Relaxed structures from a DFT study of an In vacancy near the interface of Al2O3 on cation-terminated In0.5Ga0.5As(001)

They can include metastable forms and reference structures, such as a clean host or a free molecule. Learned potentials proposed many of the starting structures, and made any amorphous part.

A periodic cell (Al58As48Ga28H2In27O98, charge +1), relaxed in r2SCAN:
261
Lattice="11.849 0 0 0 11.7451 0 0.4268 0.5867 31.418" pbc="T T T"
In 6.525 5.761 0.062
Ga 9.135 3.366 0.218
In 11.556 6.676 0.242
Ga 2.712 3.253 0.314
O 8.25 10.687 0.301
In 6.28 11.751 0.555
Ga 3.019 9.256 0.874
Ga 9.321 9.339 1.052
As 4.359 4.821 1.488
As 1.586 1.552 1.701
As 7.643 1.919 1.661
As 10.338 4.854 1.723
As 7.644 7.547 1.75
As 1.509 7.664 1.855
As 4.504 10.677 2.069
In 11.441 9.336 2.928
In 0.122 3.209 3.034
In 5.84 3.343 3.105
Ga 3.043 6.163 3.158
Ga 8.889 6.14 3.317
In 6.03 8.943 3.281
Ga 2.907 0.393 3.352
Ga 8.699 0.649 3.483
As 1.673 4.669 4.599
As 1.468 10.511 4.552
As 4.401 1.808 4.693
As 10.354 1.895 4.704
As 7.497 4.657 4.69
As 4.318 7.61 4.705
As 10.314 7.653 4.67
As 7.618 10.549 4.662
In 11.898 0.289 6.139
Ga 3.018 3.256 6.141
In 0.084 6.164 6.086
Ga 2.883 9.103 6.081
In 5.969 0.288 6.153
Ga 8.89 3.259 6.191
In 5.95 6.162 6.18
Ga 8.991 9.088 6.177
As 4.311 10.55 7.547
As 7.571 1.744 7.636
As 1.645 1.779 7.593
As 4.364 4.69 7.637
As 10.309 4.72 7.588
As 1.631 7.623 7.614
As 7.555 7.662 7.611
As 10.307 10.582 7.628
Ga 3.005 0.297 9.054
Ga 8.939 0.28 9.106
In 5.973 3.228 9.107
In 11.882 3.227 9.082
Ga 3.008 6.164 9.08
Ga 8.943 6.182 9.062
In 5.92 9.111 9.072
In 11.884 9.091 9.095
As 4.372 1.744 10.545
As 1.628 4.719 10.539
As 7.595 4.717 10.54
As 7.558 10.549 10.542
As 1.638 10.575 10.531
As 10.314 1.739 10.567
As 4.383 7.592 10.557
As 10.309 7.6 10.564
In 6.018 0.32 12.022
Ga 2.999 3.243 11.974
Ga 8.964 3.249 12.005
Ga 2.977 9.061 11.961
Ga 8.919 9.055 12.006
In 11.909 0.27 12.065
In 6.018 6.164 12.065
In 11.911 6.154 12.081
As 4.375 10.515 13.35
As 1.635 1.832 13.471
As 7.607 1.825 13.481
As 10.34 4.648 13.545
As 4.39 4.66 13.468
As 1.645 7.658 13.539
As 10.283 10.494 13.477
As 7.632 7.6 13.566
Ga 3.056 0.285 14.737
Ga 8.974 0.304 14.88
Ga 3.039 6.13 14.921
In 5.972 9.153 14.89
In 5.947 3.204 15.004
In 11.918 3.224 15.107
Ga 9.002 6.076 15.061
In 11.78 9.002 15.053
As 1.597 10.702 16.191
As 4.494 1.463 16.326
As 7.46 10.767 16.305
As 4.494 7.564 16.367
As 10.362 1.58 16.494
As 7.635 4.541 16.521
As 1.772 4.708 16.483
As 10.376 7.437 16.677
Ga 2.9 9.06 17.39
Ga 8.761 9.114 17.494
Ga 3.08 2.905 17.626
In 6.415 6.448 17.785
In 0.433 0.479 18.011
Ga 8.878 2.821 18.004
O 1.539 7.999 18.14
In 6.099 0.391 18.279
In 0.51 6.182 18.304
O 7.383 8.163 18.387
O 1.633 2.113 18.581
O 7.868 1.49 18.937
O 4.36 3.319 18.939
H 9.643 3.708 19.022
O 2.83 10.029 19.074
O 8.768 10.159 19.127
O 3.4 6.009 19.504
O 4.366 0.695 19.61
Al 1.382 8.982 19.577
O 5.749 10.241 19.682
O 0.751 4.605 19.762
Al 4.613 4.829 19.776
O 6.106 5.819 19.786
Al 7.242 9.29 19.761
O 11.527 9.321 19.821
O 11.701 11.746 19.955
Al 1.184 2.941 20.072
Al 10.224 10.626 20.122
Al 4.065 10.778 20.137
O 11.831 6.944 20.465
Al 4.409 2.24 20.576
Al 8.056 1.467 20.756
O 6.313 2.197 20.917
O 11.513 2.48 20.852
O 2.316 8.312 20.928
Al 3.139 6.799 20.991
O 9.625 0.48 21.13
O 2.639 2.91 21.081
Al 0.5 5.496 21.244
O 7.243 8.203 21.201
Al 11.049 8.325 21.326
O 4.79 4.02 21.37
Al 6.25 6.701 21.35
O 9.643 9.533 21.418
O 8.613 3.083 21.521
Al 11.485 0.813 21.624
O 3.23 10.617 21.797
Al 6.757 3.689 21.913
O 7.396 11.935 21.947
Al 10.344 3.264 21.966
O 2.167 5.644 21.99
O 4.6 6.902 21.98
O 4.339 1.206 22.197
O 10.999 4.894 22.233
O 1.286 0.917 22.424
Al 3.122 4.06 22.423
O 6.972 5.436 22.37
O 9.95 7.382 22.479
Al 8.547 8.55 22.5
O 0.391 9.041 22.498
Al 2.209 9.232 22.452
Al 6.025 1.095 22.615
Al 9.032 11.499 22.823
Al 2.914 12.096 22.831
O 10.919 11.447 23.058
O 11.063 2.346 23.311
O 6.555 2.708 23.374
Al 10.31 6.002 23.484
O 1.674 3.731 23.603
O 2.935 8.064 23.604
O 4.216 4.712 23.707
O 8.603 9.967 23.677
Al 1.089 2.055 23.836
Al 3.891 6.533 23.793
O 7.674 7.686 23.845
Al 11.855 10.192 23.801
O 8.895 1.173 23.983
Al 7.266 5.997 24.069
O 1.837 10.289 24.069
O 8.977 5.178 24.269
O 6.225 0.467 24.394
O 2.819 1.24 24.396
O 11.793 6.324 24.445
Al 7.379 1.788 24.6
Al 1.273 5.11 24.7
O 5.399 6.787 24.686
Al 10.365 1.712 24.927
Al 2.449 8.925 25.071
Al 8.236 8.934 25.102
Al 5.084 4.534 25.243
O 2.707 5.952 25.244
O 11.033 9.493 25.189
O 12.139 1.586 25.349
O 6.833 4.751 25.273
O 6.419 9.538 25.391
O 9.501 7.556 25.597
Al 8.562 4.162 25.748
Al 11.423 7.723 25.684
Al 5.49 8.127 25.847
Al 3.724 1.374 25.916
O 10.257 3.378 25.86
Al 6.121 11.212 25.851
O 4.661 2.943 25.997
O 7.868 2.507 26.091
O 1.274 8.295 26.213
O 3.802 8.636 26.153
O 9.798 0.502 26.311
O 1.157 4.258 26.273
O 4.612 11.723 26.543
Al 10.325 10.487 26.64
O 8.634 9.716 26.705
O 12.152 11.112 26.838
Al 0.762 1.014 26.929
O 4.584 5.278 26.902
Al 11.554 3.646 27.043
Al 2.703 5.002 27.026
O 11.175 6.535 27.061
Al 9.406 6.68 27.111
O 6.62 7.497 27.107
O 2.439 1.405 27.192
O 7.016 11.988 27.24
Al 8.471 1.242 27.329
O 8.708 5.084 27.3
Al 2.747 7.928 27.513
Al 4.931 3.592 27.774
O 11.571 2.076 27.969
O 1.991 6.355 27.955
Al 5.65 6.341 28.144
Al 7.654 8.909 28.084
O 10.909 9.444 28.145
Al 0.662 10.093 28.183
O 3.172 3.7 28.26
Al 12.175 6.195 28.44
O 4.245 7.475 28.408
O 5.061 2.005 28.488
O 8.744 2.734 28.539
O 8.909 7.522 28.518
O 2.191 9.293 28.534
O 6.029 9.785 28.486
Al 5.559 11.941 28.463
O 6.27 4.634 28.55
O 11.854 4.471 28.654
Al 3.228 1.84 28.783
Al 8.003 4.331 28.778
O 9.455 12.182 28.957
Al 10.227 1.982 29.164
O 3.849 11.85 29.202
Al 5.131 8.609 29.437
O 1.105 11.33 29.376
Al 10.076 8.544 29.465
O 8.539 9.603 29.516
O 11.496 7.199 29.662
Al 2.839 10.542 29.697
O 6.236 7.222 29.766
O 6.751 11.989 29.936
O 1.725 1.992 29.97
Al 0.682 3.534 30.041
Al 8.37 11.241 29.963
O 8.339 4.836 30.479
O 10.838 2.906 30.565
O 4.021 9.399 30.55
H 4.136 3.146 30.731
O 1.578 4.615 31.043
As 0.997 12.285 30.977
O 10.624 8.946 31.16
O 2.321 11.136 31.393

A periodic cell (Al58As48Ga28H2In27O98, net moment 1 μB), relaxed in r2SCAN:
261
Lattice="11.849 0 0 0 11.7451 0 0.4268 0.5867 31.418" pbc="T T T"
Ga 9.075 3.058 0.011
O 1.687 10.18 0.011
O 7.987 10.633 0.155
Ga 1.774 2.519 0.252
In 11.401 6.568 0.256
In 6.163 11.738 0.515
Ga 9.135 9.369 0.845
H 3.792 3.877 0.91
Ga 2.896 9.143 0.85
As 10.252 4.641 1.646
As 4.725 4.886 1.617
As 7.712 1.747 1.667
As 1.587 7.368 1.799
As 7.668 7.529 1.796
As 1.137 1.015 1.975
As 4.453 10.546 2.04
As 10.769 10.856 1.967
In 11.869 3.128 3.146
In 6.077 3.2 3.145
Ga 3.071 6.022 3.215
Ga 9.1 0.324 3.267
Ga 8.942 6.009 3.253
In 6.038 8.93 3.326
In 0.172 9.018 3.322
Ga 2.996 0.197 3.422
As 1.71 4.527 4.631
As 7.694 10.495 4.649
As 4.45 1.748 4.665
As 4.372 7.513 4.737
As 10.338 7.525 4.685
As 10.311 1.805 4.807
As 7.59 4.604 4.761
As 1.722 10.432 4.877
In 6.043 0.207 6.109
In 0.128 6.059 6.113
In 11.919 0.247 6.191
Ga 3.074 3.146 6.17
In 6.004 6.085 6.207
Ga 9.005 9.023 6.155
Ga 8.947 3.19 6.266
Ga 3.083 8.986 6.278
As 1.708 1.696 7.645
As 7.62 7.584 7.635
As 4.469 10.504 7.65
As 10.338 10.492 7.643
As 7.588 1.671 7.666
As 4.408 4.61 7.659
As 10.37 4.647 7.657
As 1.683 7.515 7.666
Ga 3.073 0.224 9.098
Ga 8.979 0.209 9.113
In 6.011 3.157 9.135
In 11.954 3.157 9.126
Ga 3.056 6.072 9.119
Ga 9.003 6.125 9.093
In 6.035 9.037 9.139
In 11.929 9.019 9.107
As 1.68 10.509 10.547
As 4.414 1.693 10.589
As 10.35 1.677 10.581
As 1.677 4.657 10.59
As 7.634 4.662 10.556
As 4.433 7.53 10.576
As 10.354 7.549 10.599
As 7.631 10.5 10.6
Ga 3.044 3.189 12.015
Ga 9.002 3.2 12.013
Ga 3.021 9.003 11.972
Ga 8.979 9.008 12.046
In 6.063 0.269 12.05
In 6.061 6.109 12.084
In 11.952 6.107 12.108
In 11.95 11.959 12.073
As 4.404 10.471 13.362
As 1.66 1.788 13.488
As 7.643 1.792 13.497
As 4.426 4.623 13.495
As 10.329 10.455 13.505
As 10.367 4.607 13.558
As 1.68 7.621 13.557
As 7.664 7.558 13.584
Ga 3.085 11.992 14.745
Ga 3.068 6.098 14.935
In 6.001 9.114 14.902
Ga 9.007 12.016 14.889
In 5.982 3.17 15.022
In 11.941 3.187 15.118
Ga 9.031 6.043 15.071
In 11.82 8.967 15.077
As 1.62 10.687 16.201
As 4.501 1.449 16.333
As 7.467 10.757 16.296
As 4.511 7.54 16.381
As 10.379 1.552 16.503
As 7.659 4.524 16.531
As 1.779 4.694 16.485
As 10.389 7.417 16.686
Ga 2.92 9.046 17.398
Ga 8.773 9.109 17.484
Ga 3.082 2.899 17.628
In 6.436 6.432 17.792
In 0.45 0.467 18.021
Ga 8.893 2.805 18.003
O 1.541 8 18.132
In 6.094 0.392 18.283
In 0.52 6.181 18.307
O 7.388 8.163 18.37
O 1.63 2.118 18.581
O 7.861 1.489 18.919
O 4.353 3.331 18.931
H 9.669 3.689 19.013
O 2.83 10.029 19.068
O 8.763 10.171 19.1
O 3.378 6.017 19.491
O 4.346 0.708 19.594
Al 1.37 8.989 19.566
Al 7.238 9.302 19.738
O 5.745 10.259 19.651
O 0.742 4.617 19.759
Al 4.593 4.838 19.776
O 6.086 5.83 19.78
O 11.516 9.336 19.795
O 11.694 11.76 19.955
Al 1.172 2.951 20.07
Al 10.212 10.647 20.108
Al 4.056 10.793 20.132
O 11.823 6.959 20.448
Al 4.4 2.248 20.576
Al 8.032 1.48 20.743
O 11.49 2.501 20.825
O 6.296 2.215 20.884
O 2.297 8.324 20.92
Al 3.121 6.813 20.977
O 9.598 0.493 21.095
O 2.625 2.93 21.079
Al 0.483 5.513 21.242
O 7.223 8.216 21.169
Al 6.228 6.719 21.347
Al 11.033 8.341 21.308
O 4.772 4.03 21.366
O 9.623 9.541 21.384
O 8.593 3.098 21.495
Al 11.458 0.844 21.623
O 3.216 10.628 21.778
Al 10.32 3.286 21.948
Al 6.737 3.694 21.902
O 7.368 11.937 21.916
O 2.149 5.665 21.976
O 4.577 6.929 21.961
O 4.328 1.199 22.175
O 10.981 4.914 22.222
O 6.952 5.444 22.348
O 1.274 0.939 22.397
Al 3.098 4.084 22.426
O 9.925 7.393 22.441
Al 2.191 9.251 22.442
Al 8.526 8.559 22.469
O 0.373 9.056 22.482
Al 6.006 1.084 22.621
Al 9.012 11.499 22.791
Al 2.894 12.102 22.826
O 10.899 11.446 23.003
O 11.033 2.337 23.268
O 6.547 2.696 23.348
Al 10.292 6.036 23.476
O 1.635 3.76 23.593
O 2.914 8.108 23.607
O 8.577 9.973 23.635
O 4.189 4.751 23.692
Al 1.063 2.079 23.8
Al 3.844 6.568 23.791
O 7.63 7.702 23.796
Al 11.84 10.222 23.779
O 8.879 1.152 23.948
Al 7.271 6.012 24.04
O 1.823 10.338 24.035
O 8.964 5.188 24.235
O 6.2 0.467 24.392
O 2.825 1.283 24.367
O 11.769 6.374 24.418
Al 7.373 1.777 24.584
Al 1.213 5.133 24.703
O 5.337 6.842 24.682
Al 10.326 1.706 24.923
Al 2.424 8.98 25.075
Al 8.19 8.956 25.066
Al 5.067 4.618 25.231
O 6.813 4.794 25.238
O 2.655 5.976 25.217
O 11.017 9.547 25.17
O 12.117 1.548 25.279
O 6.38 9.57 25.364
O 9.463 7.585 25.536
Al 8.542 4.164 25.719
Al 11.407 7.791 25.676
O 10.25 3.378 25.813
Al 3.739 1.452 25.881
Al 5.426 8.181 25.851
Al 6.132 11.242 25.892
O 7.876 2.529 26.024
O 4.674 3.012 25.977
O 1.256 8.336 26.194
O 3.754 8.749 26.19
O 9.792 0.541 26.314
O 1.081 4.324 26.285
Al 10.309 10.52 26.636
O 4.621 11.818 26.571
O 8.604 9.74 26.655
Al 0.786 1.027 26.849
O 4.56 5.384 26.856
O 12.157 11.132 26.899
Al 11.48 3.646 27.047
Al 2.662 5.13 26.991
O 11.133 6.612 27.021
Al 9.367 6.69 27.049
O 2.436 1.487 27.122
O 6.58 7.517 27.067
O 8.685 5.095 27.249
O 6.999 12.062 27.251
Al 8.478 1.344 27.423
Al 2.639 8.119 27.595
Al 4.891 3.686 27.745
O 11.686 2.095 27.964
O 1.938 6.467 27.957
Al 7.631 8.906 28.014
Al 5.588 6.4 28.12
O 10.851 9.439 28.114
O 3.148 3.833 28.176
Al 12.114 6.248 28.394
O 4.183 7.576 28.412
O 6.042 9.782 28.39
Al 5.447 12.082 28.405
O 4.96 2.117 28.521
O 8.462 2.711 28.546
O 6.206 4.717 28.538
O 8.862 7.51 28.468
Al 0.459 10.344 28.457
O 11.684 4.55 28.6
Al 3.14 1.943 28.727
Al 7.939 4.306 28.715
O 2.036 9.52 28.666
O 9.343 12.156 28.891
O 3.709 11.935 29.186
Al 10.871 1.146 29.34
Al 10.021 8.529 29.415
Al 5.169 8.66 29.406
O 8.478 9.588 29.469
O 12.043 11.642 29.559
O 6.217 7.235 29.735
O 11.461 7.211 29.653
Al 8.162 11.242 29.808
Al 0.458 3.48 29.85
Al 2.89 10.586 29.889
O 6.557 12.007 29.889
O 1.896 2.349 29.965
O 8.372 4.825 30.418
O 10.828 2.607 30.472
O 4.176 9.454 30.568
O 1.124 4.489 31.152
O 10.458 8.805 31.16
In 7.188 6.413 31.335

A periodic cell (Al58As48Ga28H2In27O98, charge +2, net moment 1 μB), relaxed in r2SCAN:
261
Lattice="11.849 0 0 0 11.7451 0 0.4268 0.5867 31.418" pbc="T T T"
In 6.556 5.765 0.031
Ga 2.758 3.316 0.246
Ga 9.135 3.355 0.194
In 11.549 6.706 0.222
O 8.242 10.694 0.284
In 6.278 0.021 0.528
Ga 3.02 9.258 0.868
Ga 9.295 9.337 1.033
As 4.38 4.845 1.473
As 7.643 1.923 1.646
As 10.314 4.877 1.688
As 7.632 7.552 1.74
As 1.496 7.681 1.843
As 1.737 1.763 1.886
As 4.51 10.681 2.05
In 11.417 9.344 2.922
In 5.849 3.35 3.092
In 11.869 3.277 3.098
Ga 3.036 6.176 3.139
Ga 8.878 6.152 3.311
In 6.026 8.949 3.282
Ga 2.954 0.33 3.416
Ga 8.688 0.637 3.463
As 1.688 4.684 4.6
As 1.455 10.494 4.557
As 4.425 1.819 4.701
As 10.331 1.869 4.714
As 7.497 4.662 4.681
As 4.316 7.605 4.694
As 10.311 7.653 4.663
As 7.617 10.546 4.658
Ga 3.019 3.251 6.146
In 11.922 6.172 6.096
Ga 2.889 9.095 6.084
In 5.982 0.282 6.167
In 11.906 0.286 6.152
Ga 8.88 3.262 6.194
In 5.951 6.164 6.18
Ga 8.989 9.084 6.177
As 4.311 10.548 7.541
As 7.572 1.749 7.64
As 1.645 1.783 7.592
As 4.365 4.691 7.63
As 10.306 4.717 7.583
As 1.633 7.624 7.612
As 7.553 7.665 7.607
As 10.304 10.58 7.623
Ga 3.006 0.296 9.054
Ga 8.94 0.28 9.109
In 5.969 3.229 9.112
In 11.88 3.229 9.086
Ga 3.007 6.161 9.08
Ga 8.939 6.183 9.059
In 5.919 9.112 9.075
In 11.878 9.091 9.099
As 4.371 1.742 10.54
As 1.628 4.72 10.533
As 7.594 4.719 10.533
As 1.64 10.574 10.523
As 7.558 10.552 10.536
As 10.314 1.738 10.563
As 4.382 7.589 10.55
As 10.306 7.596 10.558
In 6.017 0.321 12.022
Ga 2.998 3.243 11.97
Ga 8.962 3.25 12.001
Ga 2.976 9.059 11.957
Ga 8.918 9.055 12.002
In 11.908 0.268 12.063
In 6.018 6.165 12.064
In 11.911 6.155 12.081
As 4.374 10.514 13.341
As 1.635 1.835 13.461
As 7.606 1.829 13.472
As 10.338 4.648 13.535
As 4.389 4.661 13.459
As 1.644 7.661 13.531
As 10.281 10.493 13.467
As 7.63 7.603 13.558
Ga 3.056 0.287 14.727
Ga 8.973 0.307 14.871
Ga 3.038 6.133 14.912
In 5.97 9.154 14.886
In 5.945 3.207 14.999
In 11.779 9.005 15.049
In 11.915 3.226 15.1
Ga 9.001 6.078 15.052
As 1.597 10.706 16.178
As 4.491 1.466 16.315
As 7.456 10.773 16.292
As 4.49 7.566 16.359
As 10.361 1.58 16.482
As 7.634 4.545 16.509
As 1.769 4.713 16.469
As 10.372 7.441 16.666
Ga 2.897 9.064 17.382
Ga 8.757 9.119 17.483
Ga 3.075 2.911 17.611
In 6.416 6.452 17.774
In 0.434 0.482 17.997
Ga 8.877 2.824 17.99
O 1.533 8.006 18.128
In 6.095 0.396 18.27
In 0.507 6.19 18.29
O 7.377 8.17 18.374
O 1.627 2.122 18.565
O 7.864 1.497 18.922
O 4.354 3.33 18.923
H 9.644 3.712 19.006
O 2.822 10.036 19.063
O 8.761 10.166 19.113
O 3.393 6.021 19.491
O 4.358 0.704 19.596
Al 1.374 8.987 19.566
O 0.745 4.617 19.748
Al 7.235 9.299 19.747
O 5.743 10.252 19.667
Al 4.606 4.84 19.76
O 6.1 5.828 19.773
O 11.518 9.33 19.805
O 11.695 11.754 19.939
Al 1.177 2.952 20.054
Al 10.217 10.635 20.105
Al 4.058 10.787 20.124
O 11.831 6.959 20.454
Al 4.401 2.252 20.557
Al 8.053 1.479 20.739
O 11.507 2.491 20.836
O 6.307 2.208 20.901
O 2.312 8.324 20.92
Al 3.134 6.812 20.977
O 9.621 0.492 21.115
O 2.631 2.922 21.065
Al 0.498 5.51 21.229
O 7.237 8.214 21.189
Al 6.244 6.713 21.336
Al 11.043 8.338 21.312
O 4.783 4.033 21.356
O 9.639 9.55 21.409
O 8.607 3.096 21.504
Al 11.479 0.823 21.602
O 3.225 10.628 21.789
Al 10.338 3.279 21.946
Al 6.753 3.703 21.893
O 7.392 11.947 21.932
O 2.163 5.656 21.979
O 4.594 6.914 21.97
O 4.332 1.224 22.179
O 10.998 4.907 22.219
O 1.278 0.929 22.406
Al 3.118 4.072 22.404
O 6.967 5.448 22.356
Al 2.204 9.242 22.444
O 9.945 7.396 22.467
Al 8.542 8.562 22.485
O 0.385 9.057 22.483
Al 6.019 1.111 22.589
Al 9.028 11.507 22.804
Al 2.909 12.114 22.808
O 10.914 11.465 23.049
O 11.055 2.366 23.296
O 6.546 2.724 23.356
Al 10.309 6.014 23.467
O 1.67 3.745 23.589
O 2.924 8.073 23.602
O 4.204 4.722 23.697
O 8.598 9.979 23.666
Al 1.079 2.072 23.811
Al 3.886 6.544 23.775
O 7.671 7.696 23.834
Al 11.848 10.206 23.785
O 8.887 1.181 23.97
Al 7.264 6.007 24.052
O 1.826 10.294 24.068
O 8.977 5.191 24.258
O 6.214 0.482 24.374
O 2.813 1.248 24.379
O 11.791 6.343 24.436
Al 7.371 1.802 24.576
Al 1.27 5.123 24.684
O 5.395 6.791 24.672
Al 10.36 1.723 24.901
Al 2.44 8.934 25.069
Al 8.233 8.944 25.086
Al 5.083 4.539 25.222
O 2.698 5.969 25.243
O 11.029 9.505 25.176
O 12.133 1.602 25.327
O 6.831 4.761 25.26
O 6.414 9.546 25.376
O 9.497 7.569 25.589
Al 8.558 4.171 25.728
Al 11.411 7.736 25.673
Al 5.49 8.133 25.825
Al 6.12 11.221 25.823
Al 3.725 1.377 25.89
O 10.25 3.382 25.851
O 4.658 2.948 25.983
O 7.858 2.516 26.072
O 3.799 8.632 26.146
O 1.261 8.337 26.243
O 9.801 0.515 26.299
O 1.156 4.264 26.26
O 4.616 11.731 26.53
Al 10.317 10.499 26.62
O 8.628 9.728 26.691
O 12.158 11.124 26.823
Al 0.761 1.026 26.893
O 4.581 5.279 26.89
Al 11.551 3.654 27.024
Al 2.701 5.004 27.008
O 11.172 6.538 27.048
Al 9.403 6.685 27.097
O 6.615 7.506 27.093
O 2.438 1.404 27.174
O 7.018 11.99 27.219
Al 8.463 1.253 27.298
O 8.703 5.09 27.285
Al 2.764 7.918 27.505
Al 4.932 3.594 27.754
O 1.993 6.354 27.947
O 11.588 2.083 27.963
Al 5.653 6.341 28.124
Al 7.652 8.916 28.064
O 10.91 9.437 28.111
Al 0.681 10.036 28.1
O 3.169 3.696 28.253
Al 12.173 6.199 28.424
O 4.249 7.468 28.412
Al 5.56 11.936 28.431
O 5.064 2.006 28.474
O 8.739 2.735 28.519
O 6.267 4.636 28.539
O 8.907 7.527 28.506
O 2.217 9.293 28.525
O 6.024 9.792 28.477
O 11.848 4.476 28.643
Al 3.24 1.836 28.751
Al 8.001 4.333 28.755
O 9.466 12.184 28.949
Al 10.221 1.988 29.135
O 3.843 11.846 29.169
Al 5.144 8.605 29.429
Al 10.075 8.556 29.44
O 1.06 11.268 29.376
O 8.539 9.61 29.498
O 11.502 7.214 29.645
O 6.252 7.225 29.75
Al 2.873 10.523 29.679
Al 8.368 11.248 29.941
O 6.747 11.994 29.916
O 1.735 1.958 29.976
Al 0.68 3.52 30.01
O 10.842 2.894 30.548
O 8.346 4.834 30.458
O 4.034 9.397 30.551
H 4.155 3.118 30.719
As 0.997 12.229 30.87
O 1.591 4.59 31.012
O 10.622 8.967 31.139
O 2.361 11.194 31.369
